DFT results

According to HSE06, rhombohedral ordered In0.5Ga0.5S (R3m, #160) has a theoretical energy gap of 1.86 eV.